Relaxed structures from a DFT study of these cases:
- C on O's site with added H near the interface of amorphous Al2O3 on amorphous InGaZn4O7
- C on O's site near the interface of amorphous Al2O3 on amorphous InGaZn4O7

They can include metastable forms and reference structures, such as a clean host or a free molecule. Learned potentials proposed many of the starting structures, and made any amorphous part.

A periodic cell (Al52CGa11HIn11O154Zn44, charge +4, net moment 1 μB), relaxed in r2SCAN:
274
Lattice="11 0 0 0 11 0 0 0 25.5228" pbc="T T T"
O 2.208 0.294 -0.001
Al 3.641 1.337 -0.002
Zn 3.56 4.255 0.098
Zn 2.511 6.781 0.075
Zn 0.577 1.303 0.195
O 5.48 3.728 0.164
Al 10.695 4.563 0.322
O 8.635 7.802 0.269
Zn 5.139 8.677 0.431
Ga 6.67 0.498 0.52
Zn 10.595 7.864 0.506
O 7.048 9.733 0.635
In 7.621 5.874 0.693
O 3.232 8.758 0.752
Zn 8.646 2.323 1.38
O 3.02 5.572 1.412
O 6.044 7.237 1.488
O 3.92 1.909 1.663
O 10.437 1.548 1.838
O 7.763 3.969 2.032
O 6.896 1.357 2.141
O 10.851 4.451 2.123
In 5.721 3.156 2.244
O 0.803 7.618 2.167
In 7.759 8.473 2.216
Zn 4.475 6.513 2.343
Zn 1.343 5.739 2.457
Zn 2.33 8.857 2.514
O 8.669 6.584 2.607
Zn 10.607 10.9 2.801
Ga 3.038 0.951 2.965
O 1.649 10.674 2.964
Zn 0.358 2.774 3.159
O 9.512 9.348 3.188
O 4.9 4.843 3.26
In 8.997 4.766 3.562
Zn 10.487 7.671 3.581
O 3.78 7.912 3.57
O 4.408 10.985 3.743
O 2.168 2.387 3.846
O 6.968 9.597 3.782
Zn 6.404 0.598 3.856
Zn 5.136 9.117 4.284
O 5.416 2.448 4.436
O 1.932 5.473 4.37
In 3.437 3.882 4.591
O 10.251 3.404 4.723
Zn 5.846 5.736 4.689
Ga 8.687 10.011 4.831
O 10.315 0.227 4.851
O 0.984 8.489 4.893
Zn 1.157 10.445 4.936
O 9.941 6.397 5.042
Zn 2.598 7.271 4.984
O 7.607 4.891 5.203
O 7.653 0.436 5.485
O 6.553 7.337 5.457
Zn 4.328 0.724 5.561
In 0.395 4.905 5.727
Zn 9.393 1.635 5.931
Ga 8.231 6.65 5.891
O 4.669 4.745 6.002
O 2.47 0.294 6.113
In 6.432 3.275 6.168
O 4.945 9.752 6.176
O 9.035 8.836 6.307
O 1.822 3.601 6.638
Zn 1.391 1.715 6.688
In 0.01 8.147 6.68
O 3.23 7.687 6.756
Zn 5.263 7.928 6.84
Zn 6.495 10.774 6.952
O 5.365 1.479 7.063
O 8.19 2.552 7.173
Zn 3.046 9.661 7.212
O 0.6 6.248 7.394
O 10.711 1.543 7.572
O 8.684 6.633 7.685
Zn 4.617 5.192 7.882
O 1.083 9.422 7.941
O 6.185 4.14 8.187
Zn 2.345 6.873 8.241
O 5.506 6.869 8.418
Zn 4.133 1.352 8.492
Ga 1.894 3.775 8.501
Zn 9.663 2.899 8.571
In 8.517 8.58 8.582
O 6.744 9.718 8.561
Zn 0.125 10.987 8.621
Zn 6.977 2.496 8.783
Zn 7.227 5.707 8.844
Zn 10.184 5.717 8.838
O 3.902 10.323 8.945
O 2.506 2.127 9.03
O 3.037 5.119 9.004
O 0.294 4.044 9.343
O 8.691 4.485 9.417
O 9.466 10.195 9.535
Zn 5.945 8.229 9.685
O 5.563 1.71 9.948
O 2.576 7.585 10.02
O 8.445 2.052 10.124
O 10.513 7.172 10.09
O 7.624 7.336 10.122
Zn 5.369 10.743 10.244
O 1.006 0.135 10.403
In 2.488 9.661 10.358
Ga 8.306 0.278 10.572
Zn 3.351 5.388 10.939
Ga 1.064 7.219 11.044
In 2.224 1.742 11.125
Ga 8.352 3.781 11.138
Zn 0.251 4.375 11.316
Zn 10.562 9.88 11.251
O 6.896 10.357 11.304
Ga 5.321 2.788 11.407
O 3.714 0.092 11.538
O 3.605 3.453 11.509
O 6.552 4.151 11.495
Zn 8.979 7.014 11.46
O 5.11 7.651 11.577
O 9.512 5.094 11.858
C 4.881 6.526 11.888
O 1.101 8.842 11.897
O 0.516 2.583 12.014
O 1.558 5.703 12.025
O 9.364 0.218 12.137
O 9.316 8.621 12.5
Ga 10.053 1.744 12.834
O 8.527 2.812 12.923
Zn 7.854 9.78 12.933
H 3.101 4.312 13.035
Zn 6.465 5.478 12.972
O 5.599 1.728 13.104
Al 4.161 0.454 13.202
O 2.992 1.687 13.613
Zn 10.92 8.664 13.568
Zn 9.639 5.32 13.809
O 7.974 6.294 13.817
O 3.07 4.631 13.967
Al 1.601 5.866 14.041
O 2.694 7.392 14.005
Ga 7.145 2.501 14.089
Zn 1.364 2.597 14.115
Zn 4.321 3.003 14.248
O 0.058 6.861 14.246
O 4.133 10.031 14.228
O 0.254 4.296 14.269
O 10.851 1.392 14.4
O 6.181 4.095 14.417
O 5.936 7.967 14.527
O 1.092 9.811 14.595
O 7.052 10.345 14.579
Zn 4.378 6.921 14.735
Al 2.669 9.037 14.738
Al 7.502 7.315 15.2
Al 5.563 9.599 15.346
Al 0.207 0.086 15.47
O 7.716 1.767 15.687
Al 7.95 0.038 15.912
O 9.593 10.42 15.898
O 1.883 3.058 16.043
O 1.55 5.623 15.997
Al 10.817 6.878 16.01
O 9.076 7.824 15.973
Al 0.29 4.203 16.101
O 4.627 3.161 16.196
Al 6.02 4.624 16.173
O 4.345 5.649 16.201
Al 3.056 4.315 16.344
O 6.9 6.215 16.447
O 3.204 8.679 16.369
O 9.937 5.422 16.461
O 5.269 0.06 16.576
O 6.477 8.851 16.81
O 0.882 0.465 16.959
O 7.461 3.929 17.034
O 0.38 8.262 16.999
Al 9.785 9.066 17.01
Al 4.734 1.654 17.203
O 10.753 3.028 17.253
Al 1.41 2.017 17.508
Al 7.726 2.214 17.545
Al 8.504 5.284 17.556
O 7.647 0.134 17.702
Al 2.024 8.712 17.688
Al 3.668 6.232 17.848
O 3.175 1.482 17.927
Al 6.527 7.453 18.003
O 3.134 4.577 18.099
Al 6.068 10.215 18.051
O 6.056 2.268 18.267
O 5.179 6.463 18.639
O 2.493 7.252 18.565
O 7.881 6.562 18.684
O 9.454 9.446 18.683
O 9.02 1.887 18.758
O 2.183 10.012 18.833
Al 10.376 3.125 19.036
O 9.242 4.524 19.042
O 1.277 2.794 19.141
O 6.013 8.801 19.175
O 5.048 0.11 19.338
Al 9.046 0.173 19.268
Al 3.262 0.34 19.269
Al 2.538 4.028 19.718
Al 5.757 3.046 19.808
O 1.164 5.301 20.018
O 6.542 4.598 20.118
O 0.707 8.389 20.15
Al 9.975 8.42 20.05
O 3.994 2.996 20.22
Al 8.32 5.531 20.196
O 10.671 0.264 20.281
Al 5.31 5.837 20.309
Al 1.967 6.988 20.314
Al 1.159 10.112 20.437
O 9.526 6.844 20.538
O 7.786 10.927 20.514
Al 5.042 8.588 20.649
O 3.632 5.507 20.676
O 2.445 0.343 20.83
Al 6.108 0.301 20.877
O 10.487 3.083 20.925
O 3.306 8.287 20.969
O 5.989 2.02 21.216
O 5.89 7.145 21.319
Al 0.502 4.453 21.406
O 9.352 9.11 21.552
Al 10.753 1.483 21.66
O 5.323 9.948 21.689
Al 4.374 2.553 21.943
O 2.115 3.82 22.003
O 8.325 5.537 22.052
O 1.814 6.616 22.127
Al 9.018 7.301 22.212
Al 8.436 10.503 22.207
O 0.915 10.031 22.389
O 9.25 1.148 22.516
Al 3.268 5.318 22.529
Al 2.347 0.279 22.606
Al 2.95 8.059 22.741
O 3.989 1.084 22.815
O 4.724 4.062 22.844
O 1.083 1.61 22.909
O 6.871 0.28 23.014
O 10.752 4.843 22.977
O 4.184 6.826 23.219
Al 5.975 7.209 23.21
O 7.663 7.84 23.162
O 10.424 7.522 23.3
O 7.546 3.366 23.433
Al 8.929 4.579 23.364
Al 5.095 10.521 23.419
Al 10.659 9.305 23.489
O 3.258 9.81 23.494
Al 7.911 1.646 23.556
Al 0.768 6.362 23.65
Al 1.618 3.247 23.734
O 9.009 9.945 23.874
Al 6.038 4.18 24.058
O 2.286 5.084 24.105
O 5.772 8.869 24.141
O 1.888 7.874 24.196
O 6.477 5.847 24.336
Al 7.771 8.895 24.611
O 3 2.696 24.692
Al 2.142 9.541 25.035
O 5.071 0.377 25.116
O 0.386 3.131 25.088
O 9.079 4.748 25.139
O 0.322 9.545 25.179
O 8.047 1.45 25.283
O 0.391 6.127 25.449

A periodic cell (Al52CGa11HIn11O154Zn44, charge +3), relaxed in r2SCAN:
274
Lattice="11 0 0 0 11 0 0 0 25.5228" pbc="T T T"
O 2.199 0.295 0.016
Al 3.629 1.338 0.029
Zn 3.566 4.281 0.092
Zn 2.467 6.794 0.105
Zn 0.569 1.31 0.183
O 5.488 3.755 0.169
O 8.62 7.794 0.242
Al 10.689 4.57 0.328
Zn 5.123 8.669 0.419
Ga 6.668 0.507 0.522
Zn 10.582 7.879 0.486
O 7.042 9.742 0.611
In 7.614 5.867 0.689
O 3.22 8.765 0.752
Zn 8.642 2.332 1.397
O 3.012 5.578 1.423
O 6.033 7.233 1.476
O 3.917 1.904 1.695
O 10.44 1.561 1.833
O 6.895 1.362 2.143
O 7.765 3.984 2.054
O 10.847 4.461 2.127
O 0.804 7.618 2.148
In 7.754 8.478 2.174
In 5.724 3.166 2.252
Zn 4.468 6.519 2.354
Zn 1.334 5.739 2.476
Zn 2.329 8.857 2.52
O 8.667 6.599 2.601
Zn 10.636 10.901 2.771
Ga 3.041 0.948 3.007
O 1.655 10.671 2.984
O 9.52 9.363 3.091
Zn 0.343 2.787 3.159
O 4.883 4.846 3.272
In 8.966 4.798 3.613
Zn 10.463 7.669 3.554
O 3.776 7.918 3.578
O 6.962 9.63 3.715
O 4.406 10.985 3.789
Zn 6.378 0.627 3.876
O 2.151 2.38 3.881
Zn 5.179 9.075 4.312
O 5.471 2.466 4.421
O 1.923 5.462 4.385
In 3.429 3.879 4.598
O 10.236 3.394 4.723
Zn 5.826 5.725 4.715
Ga 8.66 10.01 4.73
O 10.3 0.208 4.827
O 0.951 8.457 4.872
O 9.933 6.37 5.031
Zn 2.574 7.275 4.981
Zn 1.131 10.402 4.957
O 7.591 4.961 5.257
O 6.465 7.378 5.403
O 7.645 0.392 5.508
Zn 4.33 0.63 5.63
In 0.375 4.892 5.735
Zn 9.382 1.585 5.933
Ga 8.204 6.83 5.891
O 4.653 4.713 6.025
O 2.448 0.269 6.126
O 8.956 8.715 6.053
In 6.439 3.279 6.162
O 4.952 9.723 6.202
Zn 1.363 1.72 6.602
In 10.9 8.118 6.634
O 1.806 3.594 6.664
O 3.193 7.68 6.761
Zn 5.214 7.894 6.852
Zn 6.528 10.674 6.992
O 5.387 1.431 7.08
O 8.213 2.556 7.149
Zn 2.958 9.626 7.255
O 0.546 6.243 7.394
O 10.724 1.546 7.568
O 8.664 6.745 7.72
O 0.961 9.443 7.816
Zn 4.588 5.105 7.926
O 6.18 4.078 8.201
Zn 2.297 6.825 8.217
O 5.516 6.782 8.37
Zn 4.126 1.304 8.505
Ga 1.884 3.736 8.534
Zn 9.687 2.92 8.552
O 6.751 9.605 8.624
Zn 0.138 10.992 8.634
Zn 6.998 2.409 8.715
Zn 7.214 5.67 8.829
Zn 10.181 5.736 8.851
In 8.559 8.496 8.934
O 3.891 10.287 8.935
O 3.004 5.106 9.03
O 2.559 2.143 9.127
O 0.285 4.052 9.359
O 8.71 4.508 9.388
O 9.479 10.242 9.589
Zn 5.842 8.111 9.688
O 5.627 1.648 9.908
O 2.425 7.641 9.936
O 8.474 2.085 10.113
O 10.392 7.222 10.118
Zn 5.434 10.669 10.209
O 7.517 7.227 10.272
O 1.055 0.124 10.401
In 2.554 9.655 10.45
Ga 8.349 0.338 10.646
Zn 3.317 5.363 10.998
Ga 0.992 7.248 11.04
Ga 8.376 3.781 11.103
In 2.223 1.736 11.211
Ga 5.408 2.769 11.313
Zn 0.245 4.39 11.347
Zn 10.619 9.971 11.318
O 6.938 10.424 11.346
O 6.568 4.203 11.432
O 3.8 0.057 11.527
O 3.716 3.447 11.547
O 4.962 7.812 11.483
Zn 8.906 7.007 11.623
C 4.6 6.683 11.779
O 9.483 5.079 11.906
O 1.111 8.851 11.932
O 0.462 2.597 11.998
O 1.515 5.732 12.019
O 9.407 0.272 12.193
O 9.335 8.686 12.493
H 5.082 6.342 12.803
Ga 10.025 1.823 12.906
O 8.441 2.801 12.926
Zn 6.77 5.356 12.979
Zn 7.858 9.801 12.963
O 5.546 1.788 13.087
Al 4.164 0.497 13.196
O 2.875 1.677 13.428
Zn 4.095 3.327 13.647
Zn 10.918 8.694 13.602
O 8.047 6.445 13.79
Zn 9.685 5.381 13.877
O 2.687 7.445 14.004
Ga 7.055 2.49 14.123
Al 1.625 5.882 14.081
Zn 1.371 2.651 14.168
O 0.055 6.897 14.241
O 4.115 10.097 14.247
O 0.266 4.326 14.295
O 3.041 4.728 14.313
O 6.222 4.148 14.386
O 10.84 1.46 14.454
O 5.907 7.99 14.538
O 1.086 9.868 14.605
O 7.039 10.36 14.594
Al 2.662 9.083 14.741
Zn 4.344 6.921 14.776
Al 7.487 7.385 15.229
Al 5.536 9.616 15.354
Al 0.197 0.132 15.495
O 7.686 1.771 15.703
Al 7.934 0.047 15.931
O 9.588 10.459 15.915
Al 10.87 6.879 16.036
O 9.067 7.874 15.983
O 1.865 3.104 16.067
O 4.682 3.17 16.114
Al 0.3 4.261 16.143
Al 6.007 4.614 16.147
O 1.41 5.766 16.077
Al 3.17 4.291 16.157
O 4.417 5.7 16.258
O 9.875 5.447 16.415
O 6.94 6.213 16.433
O 3.207 8.724 16.367
O 5.271 0.071 16.583
O 6.468 8.853 16.81
O 0.872 0.504 16.985
O 7.439 3.934 17.043
O 0.382 8.306 17.01
Al 9.789 9.092 17.016
Al 4.731 1.704 17.134
O 10.744 3.072 17.272
Al 1.415 2.06 17.506
Al 8.466 5.311 17.529
Al 7.708 2.231 17.552
O 7.643 0.133 17.722
Al 2.034 8.716 17.688
Al 3.656 6.194 17.844
O 3.188 1.505 17.903
O 3.122 4.542 18.011
Al 6.504 7.459 18.007
Al 6.055 10.229 18.053
O 6.04 2.259 18.265
O 2.502 7.251 18.562
O 5.157 6.482 18.658
O 7.851 6.569 18.692
O 9.455 9.464 18.694
O 9.004 1.902 18.766
O 2.192 10.022 18.831
Al 10.359 3.144 19.036
O 9.232 4.549 19.03
Al 3.262 0.366 19.247
O 1.271 2.79 19.153
O 6.012 8.815 19.177
Al 9.034 0.185 19.267
O 5.038 0.106 19.352
Al 2.538 4.03 19.635
Al 5.742 3.051 19.796
O 1.176 5.293 20.012
O 6.531 4.598 20.125
O 0.717 8.395 20.149
Al 9.985 8.446 20.057
O 3.979 3.013 20.205
Al 8.311 5.547 20.183
O 10.669 0.273 20.282
Al 5.304 5.844 20.308
Al 1.982 6.987 20.308
Al 1.168 10.124 20.423
O 9.503 6.878 20.528
O 7.78 10.932 20.527
Al 5.038 8.599 20.645
O 3.624 5.516 20.667
O 2.445 0.364 20.819
Al 6.094 0.308 20.87
O 10.484 3.09 20.928
O 3.304 8.296 20.974
O 5.965 2.026 21.211
O 5.884 7.153 21.317
Al 0.529 4.438 21.405
O 9.39 9.138 21.577
Al 10.751 1.489 21.659
O 5.325 9.954 21.698
Al 4.346 2.568 21.93
O 2.128 3.811 22.035
O 8.333 5.544 22.047
O 1.813 6.614 22.124
Al 9.015 7.306 22.207
Al 8.429 10.516 22.213
O 0.925 10.037 22.378
O 9.247 1.159 22.521
Al 3.265 5.321 22.527
Al 2.345 0.287 22.595
Al 2.949 8.063 22.742
O 3.978 1.098 22.815
O 4.72 4.067 22.845
O 1.076 1.611 22.919
O 6.865 0.294 23.03
O 10.76 4.845 22.97
O 7.654 7.864 23.134
O 4.182 6.828 23.213
Al 5.97 7.218 23.197
O 10.42 7.521 23.296
O 7.547 3.375 23.427
Al 8.937 4.582 23.355
Al 5.088 10.537 23.421
Al 10.645 9.311 23.453
O 3.255 9.82 23.497
Al 7.91 1.657 23.563
Al 0.767 6.364 23.645
Al 1.622 3.251 23.749
O 9.001 9.957 23.879
Al 6.038 4.189 24.05
O 2.289 5.094 24.116
O 5.763 8.871 24.136
O 1.887 7.875 24.195
O 6.482 5.857 24.32
Al 7.757 8.903 24.595
O 2.996 2.701 24.723
Al 2.132 9.547 25.028
O 5.062 0.39 25.124
O 0.38 3.14 25.089
O 9.076 4.748 25.135
O 0.312 9.552 25.152
O 8.044 1.47 25.291
O 0.378 6.133 25.442

A periodic cell (Al52CGa11HIn11O154Zn44, charge +2, net moment 1 μB), relaxed in r2SCAN:
274
Lattice="11 0 0 0 11 0 0 0 25.5228" pbc="T T T"
Al 3.636 1.357 0.034
Zn 3.58 4.397 0.054
Zn 0.562 1.333 0.17
O 5.535 3.916 0.172
O 8.563 7.745 0.184
Zn 2.277 6.946 0.35
Al 10.688 4.584 0.361
Zn 10.522 7.901 0.435
Zn 5.096 8.645 0.383
Ga 6.657 0.503 0.521
O 7.014 9.733 0.591
In 7.557 5.819 0.657
O 3.215 8.833 0.794
Zn 8.617 2.332 1.4
O 6.011 7.201 1.438
O 2.985 5.594 1.454
O 3.956 1.888 1.696
O 10.419 1.572 1.805
O 6.876 1.376 2.126
O 7.755 4 2.06
O 0.861 7.609 2.104
In 7.734 8.453 2.126
O 10.834 4.479 2.157
In 5.707 3.202 2.254
Zn 4.455 6.526 2.372
Zn 1.338 5.71 2.571
O 8.697 6.621 2.605
Zn 2.356 8.886 2.604
Zn 10.664 10.899 2.72
Ga 3.037 0.963 3.013
O 9.524 9.366 2.961
O 1.648 10.684 3.001
Zn 0.306 2.774 3.162
O 4.869 4.878 3.307
Zn 10.458 7.671 3.501
In 8.928 4.818 3.636
O 3.78 7.905 3.623
O 6.938 9.601 3.654
Zn 6.28 0.626 3.838
O 2.133 2.412 3.807
O 4.362 10.989 3.828
O 5.458 2.508 4.369
O 1.924 5.462 4.449
Zn 5.245 8.966 4.412
In 3.412 3.847 4.604
Ga 8.639 10.037 4.595
O 10.165 3.366 4.711
O 10.27 0.193 4.757
Zn 5.724 5.768 4.809
O 0.926 8.412 4.847
Zn 1.059 10.373 5
O 9.935 6.34 5.058
Zn 2.593 7.294 5.064
O 7.546 5.026 5.279
O 7.647 0.454 5.354
O 6.338 7.398 5.548
Zn 4.226 0.503 5.704
In 0.349 4.827 5.741
O 8.898 8.687 5.837
Zn 9.387 1.587 5.878
Ga 8.123 6.896 5.864
In 6.406 3.255 6.129
O 4.606 4.671 6.056
O 2.365 0.172 6.203
O 5.021 9.751 6.189
In 10.759 7.986 6.561
O 1.745 3.53 6.654
O 3.219 7.695 6.846
Zn 6.599 10.786 6.863
Zn 1.417 1.605 6.971
O 5.342 1.452 7.053
O 8.149 2.484 7.127
Zn 5.268 8.126 7.19
O 0.523 6.165 7.429
Zn 2.733 9.557 7.417
O 10.618 1.437 7.605
O 8.678 6.894 7.723
O 0.755 9.332 7.719
Zn 4.593 5.091 7.934
O 6.176 4.021 8.188
Zn 2.271 6.776 8.229
O 6.688 9.66 8.427
Zn 4.131 1.126 8.548
Zn 9.619 2.868 8.494
Ga 1.884 3.759 8.505
O 5.563 6.732 8.474
Zn 7.253 5.646 8.593
Zn 10.967 10.81 8.639
Zn 6.842 2.259 8.661
O 2.45 2.033 8.875
Zn 10.223 5.77 8.913
O 3.815 10.232 8.947
O 3.033 5.053 9.08
In 8.264 8.53 9.069
O 8.713 4.549 9.255
O 0.292 3.971 9.393
O 9.4 10.161 9.719
O 5.603 1.368 9.907
O 2.4 7.611 9.911
O 8.368 2.121 10.079
Zn 5.635 10.159 10.061
O 1.063 10.906 10.284
O 10.445 6.975 10.414
Zn 5.523 7.088 10.368
O 7.518 7.144 10.428
In 2.775 9.537 10.66
Ga 8.439 0.419 10.797
Ga 8.282 3.808 10.898
In 2.006 1.627 10.969
Zn 3.487 5.019 11.094
Ga 1.11 7.198 11.119
O 4.754 8.625 11.226
O 6.305 4.051 11.343
Zn 0.344 4.398 11.327
Ga 5.206 2.344 11.369
O 3.539 3.073 11.446
Zn 10.685 9.984 11.433
O 7.042 10.449 11.407
C 5.507 5.218 11.573
O 3.424 0.226 11.785
Zn 8.911 7.03 11.757
O 9.46 4.818 11.894
O 1.179 8.794 12.034
O 1.762 5.692 12.067
O 9.644 0.495 12.177
O 0.629 2.676 12.159
H 5.874 5.708 12.488
O 9.434 8.728 12.676
O 8.25 2.655 13.012
Zn 7.8 9.704 13.016
O 5.503 1.563 13.092
Ga 10.075 2.051 13.139
Zn 4.866 8.191 13.065
Al 4.004 0.491 13.392
Zn 7.73 4.513 13.543
Zn 10.068 5.506 13.738
O 8.257 6.309 13.701
Zn 0.063 8.667 13.707
O 3.183 7.532 13.86
Zn 1.531 2.701 14.114
Al 2.175 6.07 14.06
O 6.517 8.47 14.11
Ga 7.004 1.954 14.244
Zn 4.326 3.186 14.152
O 2.769 4.389 14.242
O 3.104 1.615 14.281
O 0.41 6.777 14.257
O 4.297 9.964 14.312
O 0.111 1.281 14.41
O 10.457 3.775 14.391
O 6.24 3.838 14.481
O 7.208 10.897 14.603
O 1.321 9.684 14.804
Al 7.668 7.379 15.026
Al 2.905 8.909 14.961
Al 5.843 9.863 15.308
Al 0.397 0.034 15.539
O 7.886 1.896 15.898
O 9.143 7.822 15.9
O 4.373 5.629 16.02
O 1.927 6.025 16.001
O 9.751 10.397 15.951
Al 8.207 0.197 16.098
Al 10.77 3.778 16.118
Al 5.942 4.769 16.098
Al 0.304 6.742 16.113
O 4.543 3.183 16.189
Al 2.995 4.378 16.18
O 6.777 6.42 16.155
O 1.493 3.248 16.253
O 5.361 0.176 16.584
O 10.21 5.447 16.61
O 3.26 8.45 16.595
O 6.498 8.952 16.683
O 7.464 4.226 17.014
Al 9.818 8.975 17.021
O 0.917 0.545 17.055
O 0.436 8.237 17.077
Al 4.853 1.783 17.194
O 9.879 2.924 17.295
Al 3.544 6.435 17.429
Al 1.631 1.997 17.556
Al 8.001 2.597 17.592
Al 8.672 5.377 17.6
Al 6.449 7.455 17.771
O 7.775 10.994 17.803
Al 2.019 8.681 17.861
O 3.294 1.527 17.983
O 3.077 4.697 17.957
Al 6.123 10.256 18.031
O 6.2 2.386 18.229
O 5.078 6.504 18.413
O 7.834 6.625 18.535
O 2.479 7.2 18.632
O 9.549 9.45 18.7
O 2.267 10.059 18.875
O 1.12 2.932 18.956
O 5.934 8.8 19.046
O 8.819 1.918 19.132
Al 10.242 3.085 19.153
O 9.221 4.599 19.151
O 5.14 0.171 19.349
Al 8.989 0.154 19.298
Al 3.368 0.364 19.313
Al 2.533 4.176 19.53
Al 5.777 3.112 19.766
O 3.975 3.097 20.131
O 6.493 4.709 20.077
O 1.151 5.302 20.075
Al 5.215 5.935 20.085
Al 10.041 8.516 20.1
Al 8.195 5.645 20.182
O 0.767 8.413 20.162
O 10.708 0.268 20.294
Al 2.047 6.963 20.345
O 9.336 7.021 20.484
Al 1.215 10.15 20.458
O 3.591 5.579 20.64
Al 5.044 8.648 20.58
O 7.784 10.79 20.584
O 2.472 0.434 20.835
Al 6.147 0.356 20.923
O 10.556 3.043 20.982
O 3.32 8.34 20.99
O 5.946 2.084 21.188
O 5.876 7.168 21.186
Al 0.584 4.39 21.447
Al 10.767 1.441 21.707
O 9.566 9.202 21.678
O 5.304 9.987 21.669
Al 4.285 2.631 21.879
O 8.391 5.564 22.048
O 2.2 3.776 22.055
O 1.845 6.639 22.152
Al 9.044 7.307 22.216
Al 8.43 10.478 22.26
O 0.978 10.071 22.392
O 9.25 1.131 22.544
Al 3.302 5.345 22.523
Al 2.37 0.326 22.624
O 3.989 1.149 22.804
O 4.729 4.097 22.824
Al 2.982 8.078 22.763
O 6.848 0.324 22.993
O 1.085 1.622 22.975
O 10.803 4.827 22.989
O 7.642 7.968 23.004
Al 5.989 7.234 23.087
O 4.226 6.841 23.166
O 10.445 7.499 23.309
O 7.565 3.39 23.403
Al 8.971 4.586 23.357
Al 10.634 9.318 23.401
Al 5.081 10.559 23.406
O 3.277 9.846 23.511
Al 7.905 1.67 23.553
Al 0.828 6.361 23.675
Al 1.66 3.28 23.789
O 8.981 9.954 23.928
Al 6.057 4.233 24.001
O 2.298 5.106 24.108
O 5.768 8.873 24.108
O 6.553 5.896 24.208
O 1.943 7.873 24.237
Al 7.712 8.893 24.571
O 3.046 2.75 24.756
Al 2.132 9.572 25.029
O 5.062 0.409 25.103
O 0.416 3.174 25.125
O 9.08 4.732 25.143
O 0.309 9.548 25.119
O 8.016 1.484 25.279
O 0.358 6.148 25.45
O 2.193 0.326 25.514
